Task: estimate the PBE0-D3(BJ) result for the gas-phase reaction ZnHCl → Zn + HCl.
Answer: imaginary frequency of the transition state (absolute value) 1021 cm^-1, r‡(Zn···H), breaking 1.583 Å, r‡(Zn···Cl), breaking 2.410 Å and interatomic distance between chlorine and hydrogen in the transition state, for the bond that forms 1.947 Å

Q: What does HSE06 give for a substitutional nitrogen atom adjacent to interstitial carbon in diamond cubic Si (lowest-energy configuration for each charge state)?
A: The P_min (q = 0), lowest principal value of the elastic dipole tensor Pij (P > 0 for expansion) is -24.2 eV, the P2 (q = 0), elastic dipole tensor eigenvalue with P1 ≤ P2 ≤ P3 (positive for expansion) is -12.2 eV and the elastic dipole tensor, max. principal value (q = 0, > 0 for expansion) is -1.6 eV.

Task: estimate the ωB97X-D3(BJ) result for the transition state of the gas-phase reaction CoCp2 + SiH(NH2)3 → CoHCp + Si(NH2)3(cyclo[CHCHCHCHCH]) (doublet path; second reactant: a molecular model of a hydride on nitride; surface modeled: silicon nitride) (remark: another of the model's groups binds in the highest saddle, which may lie too low).
Answer: length of the forming Si–C bond 2.40 Å and Mayer bond order between the bond-forming Si and C atoms 0.40

Q: What does r²SCAN give for the CsCl-type NiAl(110) / NaCl-type TaN(111) (3 atomic planes, Ta-terminated) / CsCl-type NiAl(110) junction (layers given from bottom to top, coincidence supercell of 8:11:8 surface cells, strain ≤ 2.4%, close-packed directions rotated by 8° then 8° from one crystal to the next) (remark: an idealized interface)?
A: The net Bader charge per unit area on the bottom NiAl layer is -1.2 e/nm², the Q_Bader/A of the TaN is 2.4 e/nm² and the net Bader charge per unit area of the upper NiAl is -1.2 e/nm².